We ran DFT (r2SCAN) on substitutional Be on the In site in GaInZnO4 (space group R3m) (ordered model, q = -1, Be relaxed off-site) and found that its distance from Be to O (the 3 nearest O among the neighbors of Be and of its starting site) is 1.64 Å, its stretching force constant between Be and O (the 3 nearest O among the neighbors of Be and of its starting site) is 5.3 eV/Å², its distance from Be to O (the 4th to 6th nearest O among the neighbors of Be and of its starting site) is 2.86 Å and its stretching force constant between Be and O (the 4th to 6th nearest O among the neighbors of Be and of its starting site) is -1.2 eV/Å².